Computed values

Task: estimate the PBEsol (partly with r2SCAN force constants) + T-matrix and Boltzmann transport result for a cobalt-on-aluminum substitution (CoAl) in B3 AlSb (q = -1, S = 3/2, without phonon–carrier scattering, n_def = 1×10²⁰ cm⁻³) (remark: the same calculation in r2SCAN missed its lab check on dopants that give free carriers; the defect's scattering is probably a little low; leaves out scattering by the defect's spin or reorientation).
Answer: lattice thermal conductivity at 300 K (with only the defect's force-constant change) 34.4 W/(m K)

Q: What does PBEsol (partly with r2SCAN force constants) + T-matrix and Boltzmann transport give for zinc in an interstitial position (Zn_i) in hexagonal GaN (neutral defect, directionally averaged) (remark: the same calculation in r2SCAN missed its lab check)?
A: The lattice thermal conductivity at 300 K (1e17 defects/cm³) is 224 W/(m K), the lattice thermal conductivity at 300 K (1e18 defects/cm³) is 218 W/(m K), the lattice thermal conductivity at 300 K (1e19 defects/cm³) is 182 W/(m K), the lattice thermal conductivity at 300 K (1e20 defects/cm³) is 95.1 W/(m K) and the lattice thermal conductivity at 300 K (1e21 defects/cm³) is 35.9 W/(m K).

Q: What does r2SCAN + T-matrix and Boltzmann transport give for a tantalum-on-indium substitution (TaIn) in wurtzite InN in P63mc (N_defect = 1e20 cm^-3, charge state +2, free-carrier scattering omitted) (remark: this method missed its lab check on dopants that give free carriers; the defect's scattering is probably a little low)?
A: The lattice thermal conductivity at 300 K (perpendicular to c) is 69.0 W/(m K) and the lattice thermal conductivity at 300 K (along c) is 73.2 W/(m K).

Task: estimate the HSE06 (partly with r2SCAN force constants) + T-matrix and Boltzmann transport result for a vacancy on O's site in rhombohedral GaInZnO4 in R3m (ordered structure, O site coordinated by 1 Ga and 3 In, neutral charge state, defect concentration 1×10²⁰ cm⁻³) (remark: the same calculation in r2SCAN missed its lab check; the real, disordered material conducts heat much less well; a lower structure may have been missed; this charge state may not be the stable one).
Answer: lattice thermal conductivity at 300 K (along c) 13.5 W/(m K)